When strontium gold antimonide (SrAu3Sb) (Cmcm) is calculated with r2SCAN+rVV10, the Bader volume averaged over Sr sites is 19.8 Å3, the Bader volume averaged over Au sites is 24.8 Å3 and the Bader volume averaged over Sb sites is 25.2 Å3.
When Co2GaAl (P4/mmm) is calculated with r²SCAN, the Bader volume averaged over Co sites is 14.6 Å3, the Bader volume averaged over Ga sites is 11.7 Å3 and the Bader volume averaged over Al sites is 5.1 Å3.
When Mg5Ag6Ge (Immm) is calculated with r²SCAN, the Bader volume averaged over Mg sites is 6.2 Å3, the Bader volume averaged over Ag sites is 27.2 Å3 and the Bader volume averaged over Ge sites is 20.4 Å3.
We ran r²SCAN on intermetallic Au6Zn8Sn (R-3) and found that its Bader volume averaged over Au sites is 22.8 Å3, its Bader volume averaged over Zn sites is 14.0 Å3 and its Bader volume averaged over Sn sites is 19.5 Å3.
We ran r²SCAN on Zr5Fe2Pd (I4/mcm) and found that its Bader volume averaged over Zr sites is 16.7 Å3, its Bader volume averaged over Fe sites is 20.8 Å3 and its Bader volume averaged over Pd sites is 26.1 Å3.
When intermetallic FeCo2Pt3 (Cmmm) is calculated with r²SCAN, the Bader volume averaged over Fe sites is 9.7 Å3, the Bader volume averaged over Co sites is 10.2 Å3 and the Bader volume averaged over Pt sites is 17.2 Å3.
We ran r²SCAN on gallium niobium oxide (GaNb3O9) (Pmc2_1) and found that its Bader volume averaged over Ga sites is 8.6 Å3, its Bader volume averaged over Nb sites is 9.3 Å3 and its Bader volume averaged over O sites is 13.4 Å3.
When intermetallic Mn3Al (I4/mmm) is calculated with r²SCAN, the Bader volume averaged over Mn sites is 14.2 Å3 and the Bader volume averaged over Al sites is 11.0 Å3.